Simulation summary

Formula & Space group & Case & Theory & Result \\
\hline
Sr$_{3}$PSb & Pmmn, No. 59 & - & TASK & median energy of optical transitions 4.792 eV \\
Sc$_{2}$Pd$_{3}$Ag & P4mm, No. 99 & +1% biaxial strain parallel to (001) & r2SCAN & out-of-plane strain normal to (001) -1.055 % \\
SrAg2Sn2 & P4/nmm & - & r2SCAN & ΔE$_{f}$ -0.36 eV atom⁻¹ \\
CdAg$_{3}$ & P6$_{3}$/mmc, No. 194 & -0.75% biaxial strain parallel to (0001) & HSE06 & calculated bandgap 0.00 eV \\